{"compound": "h-boron nitride", "space_group": "P63/mmc", "system": "cerium dopant on a boron site (CeB), under the most favourable growth conditions for the dopant, Δμ_Ce = -1.67 eV and Δμ_B = -0.91 eV relative to the elemental phases", "method": "r2SCAN+rVV10 with HSE06 band edges", "remark": "not converged with the cell's size; an unsure finite-size correction; not checked against measurements", "charge-state -3 formation energy (E_F at the VB maximum) [eV]": 21.24}
{"compound": "HfZrO4 (HZO)", "space_group": "P-1", "system": "yttrium dopant on a zirconium site (YZr), ordered alloy, at the chemical-potential limit that minimizes the defect formation energy, μ_Y = -8.3 eV and μ_Zr = -9.04 eV referenced to the elements", "method": "r2SCAN with HSE06 band edges", "remark": "not checked against measurements", "charge-state +1 formation energy (E_F at the VB maximum) [eV]": 1.32, "charge-state -1 formation energy (E_F at the VB maximum) [eV]": 2.76, "midgap formation energy [eV]": 0.07}
{"compound": "HfO2 (hafnium dioxide)", "space_group": "Pca21", "system": "sulfur dopant on an oxygen site (SO), Wyckoff position 4a, coordinated by 3 Hf and 1 O at 2.21 Å on average, most favourable growth limit, μ_S − μ_S(element) = 0 eV and μ_O − μ_O(element) = -2.93 eV", "method": "r2SCAN with HSE06 band edges", "remark": "an unsure finite-size correction; not checked against measurements", "charge-state +4 formation energy (E_F at the VB maximum) [eV]": -3.77}
{"compound": "alpha-GeTe", "space_group": "R3m", "system": "Cr on Ge's site, in the growth that favours it most, with chemical potentials relative to the elements of -1.27 eV for Cr and 0 eV for Ge", "method": "r2SCAN+rVV10 with HSE06 band edges", "remark": "not checked against measurements", "charge-state +1 formation energy (E_F at the VB maximum) [eV]": 1.00, "charge-state 0 formation energy (E_F at the VB maximum) [eV]": 1.11, "charge-state -1 formation energy (E_F at the VB maximum) [eV]": 1.58, "midgap formation energy [eV]": 1.11}
{"compound": "w-indium(III) nitride", "system": "vanadium dopant on an indium site, growth conditions Δμ_V = -2.51 eV and Δμ_In = 0 eV, measured from the elemental solids or gases", "method": "r2SCAN with HSE06 band edges", "remark": "an unsure finite-size correction; not checked against measurements", "charge-state +2 formation energy (E_F at the VB maximum) [eV]": -2.08, "midgap formation energy [eV]": -1.40}
{"compound": "3C-silicon carbide", "system": "iridium dopant on a carbon site (IrC), under the most favourable growth conditions for the dopant, Δμ_Ir = -0.87 eV and Δμ_C = 0 eV relative to the elemental phases", "method": "r2SCAN with HSE06 band edges", "remark": "not converged with the cell's size; not checked against measurements", "charge-state +1 formation energy (E_F at the VB maximum) [eV]": 3.02, "charge-state -1 formation energy (E_F at the VB maximum) [eV]": 7.94, "midgap formation energy [eV]": 4.13}
{"compound": "baddeleyite (zirconium oxide)", "system": "iridium dopant on a zirconium site (IrZr), under the most favourable growth conditions for the dopant, Δμ_Ir = -0.66 eV and Δμ_Zr = -9.04 eV relative to the elemental phases", "method": "r2SCAN with HSE06 band edges", "remark": "not checked against measurements", "charge-state -3 formation energy (E_F at the VB maximum) [eV]": 12.74, "midgap formation energy [eV]": 1.87}
{"compound": "B4C (boron carbide)", "space_group": "Cm", "system": "interstitial chlorine atom (Cl_i), optimal growth conditions for doping, Cl at -1.44 eV on a chemical-potential scale where the pure element is 0", "method": "r2SCAN with HSE06 band edges", "remark": "a lower state may be missing; not checked against measurements", "charge-state -2 formation energy (E_F at the VB maximum) [eV]": 15.67, "charge-state -3 formation energy (E_F at the VB maximum) [eV]": 18.80}
{"compound": "zinc-blende aluminum antimonide", "system": "sulfur dopant on an antimony site (SSb), under the most favourable growth conditions for the dopant, Δμ_S = -2.1 eV and Δμ_Sb = -0.48 eV relative to the elemental phases", "method": "r2SCAN+rVV10 with HSE06 band edges", "remark": "not converged with the cell's size; not checked against measurements", "charge-state -1 formation energy (E_F at the VB maximum) [eV]": 3.68}
{"compound": "3R-molybdenum(IV) sulfide", "space_group": "R3m", "system": "silicon dopant on a molybdenum site (SiMo), under the most favourable growth conditions for the dopant, Δμ_Si = -0.26 eV and Δμ_Mo = -0.98 eV relative to the elemental phases", "method": "r2SCAN+rVV10 with HSE06 band edges", "remark": "not checked against measurements", "charge-state +1 formation energy (E_F at the VB maximum) [eV]": 3.81, "charge-state 0 formation energy (E_F at the VB maximum) [eV]": 3.59, "charge-state -1 formation energy (E_F at the VB maximum) [eV]": 3.99, "charge-state -2 formation energy (E_F at the VB maximum) [eV]": 4.75, "midgap formation energy [eV]": 3.28}
{"compound": "rutile (titania)", "system": "vanadium dopant on a titanium site, under the most favourable growth conditions for the dopant, Δμ_V = -3.78 eV and Δμ_Ti = -5.82 eV relative to the elemental phases", "method": "r2SCAN with HSE06 band edges", "remark": "not checked against measurements", "charge-state +1 formation energy (E_F at the VB maximum) [eV]": -1.85, "charge-state 0 formation energy (E_F at the VB maximum) [eV]": 0.06, "charge-state -1 formation energy (E_F at the VB maximum) [eV]": 2.38, "charge-state -2 formation energy (E_F at the VB maximum) [eV]": 5.25, "midgap formation energy [eV]": -0.16}
{"compound": "ZnInGaO4 (indium gallium zinc oxide)", "space_group": "R3m", "system": "arsenic dopant on a gallium site (AsGa), under the most favourable growth conditions for the dopant, Δμ_As = -1.03 eV and Δμ_Ga = -3.02 eV relative to the elemental phases", "method": "r2SCAN with HSE06 band edges", "remark": "not checked against measurements", "charge-state +2 formation energy (E_F at the VB maximum) [eV]": -3.13, "midgap formation energy [eV]": -0.10}
{"compound": "wurtzite beryllia", "system": "sulfur dopant on an oxygen site (SO), under the most favourable growth conditions for the dopant, Δμ_S = 0 eV and Δμ_O = -3.51 eV relative to the elemental phases", "method": "r2SCAN with HSE06 band edges", "remark": "an unsure finite-size correction; not checked against measurements", "charge-state +4 formation energy (E_F at the VB maximum) [eV]": -1.22, "charge-state +3 formation energy (E_F at the VB maximum) [eV]": -0.69}
{"compound": "cubic BAs", "space_group": "F-43m", "system": "interstitial Cr, in the growth that favours it most, with chemical potentials relative to the elements of -0.83 eV for Cr", "method": "r2SCAN with HSE06 band edges", "remark": "a lower state may be missing; the defect may not keep this charge in a larger cell; an unsure finite-size correction; not checked against measurements", "charge-state +3 formation energy (E_F at the VB maximum) [eV]": 4.83}
{"compound": "gallium aluminum nitride GaAl7N8", "space_group": "Cm", "system": "bismuth dopant on a gallium site (BiGa), ordered alloy, at the chemical-potential limit that minimizes the defect formation energy, μ_Bi = 0 eV and μ_Ga = -0.27 eV referenced to the elements", "method": "r2SCAN with HSE06 band edges", "remark": "not checked against measurements", "charge-state +1 formation energy (E_F at the VB maximum) [eV]": 2.94, "charge-state 0 formation energy (E_F at the VB maximum) [eV]": 5.59, "charge-state -1 formation energy (E_F at the VB maximum) [eV]": 10.46, "charge-state -2 formation energy (E_F at the VB maximum) [eV]": 15.61, "midgap formation energy [eV]": 5.56}
{"compound": "alpha-silicon nitride", "space_group": "P31c", "system": "phosphorus dopant on a silicon site (PSi), 6c site, 4 N neighbors, mean distance 1.73 Å, chemical potentials giving the lowest formation energy: Δμ(P) = 0 eV, Δμ(Si) = -1.6 eV (elemental references)", "method": "r2SCAN with HSE06 band edges", "remark": "not checked against measurements", "charge-state +1 formation energy (E_F at the VB maximum) [eV]": -1.66, "charge-state 0 formation energy (E_F at the VB maximum) [eV]": 3.11, "charge-state -1 formation energy (E_F at the VB maximum) [eV]": 7.03, "midgap formation energy [eV]": 1.41}
{"compound": "zinc-blende cadmium(II) sulfide", "system": "interstitial phosphorus atom (P_i), chemical potentials referenced to the elemental phases", "method": "HSE", "remark": "a lower state may be missing; the guest may have taken a host atom's site; not checked against measurements", "charge-state -1 formation energy (E_F at the VB maximum) [eV]": 4.94}
{"compound": "zircon-type hafnium orthosilicate", "system": "interstitial molybdenum atom (Mo_i), optimal growth conditions for doping, Mo at 0 eV on a chemical-potential scale where the pure element is 0", "method": "r2SCAN with HSE06 band edges", "remark": "a lower state may be missing; an unsure finite-size correction; not checked against measurements", "charge-state +6 formation energy (E_F at the VB maximum) [eV]": -9.15, "charge-state +5 formation energy (E_F at the VB maximum) [eV]": -8.33, "charge-state +4 formation energy (E_F at the VB maximum) [eV]": -5.81, "charge-state +3 formation energy (E_F at the VB maximum) [eV]": -4.22}
{"compound": "wurtzite CdSe", "space_group": "P63mc", "system": "As on Se's site, in the growth that favours it most, with chemical potentials relative to the elements of -0.1 eV for As and -1.26 eV for Se", "method": "r2SCAN+rVV10 with HSE06 band edges", "remark": "the defect may not keep this charge in a larger cell; an unsure finite-size correction; not checked against measurements", "charge-state +5 formation energy (E_F at the VB maximum) [eV]": 1.49, "charge-state +4 formation energy (E_F at the VB maximum) [eV]": 1.44}
{"compound": "C", "space_group": "Fd-3m", "system": "Zr on C's site, in the growth that favours it most, with chemical potentials relative to the elements of -2.13 eV for Zr and 0.12 eV for C", "method": "r2SCAN with HSE06 band edges", "remark": "not converged with the cell's size; not checked against measurements", "charge-state +1 formation energy (E_F at the VB maximum) [eV]": 15.05, "charge-state 0 formation energy (E_F at the VB maximum) [eV]": 15.74, "charge-state -1 formation energy (E_F at the VB maximum) [eV]": 20.50, "charge-state -2 formation energy (E_F at the VB maximum) [eV]": 26.63, "midgap formation energy [eV]": 15.74}
{"compound": "bixbyite indium sesquioxide", "system": "zirconium dopant on an indium site (ZrIn), 24d Wyckoff site, 6 O neighbors at an average of 2.19 Å, most favourable growth conditions, Δμ_Zr = -5.1 eV and Δμ_In = -0.02 eV relative to the elemental phases", "method": "r2SCAN with HSE06 band edges", "remark": "not checked against measurements", "charge-state +1 formation energy (E_F at the VB maximum) [eV]": -2.78, "midgap formation energy [eV]": -1.48}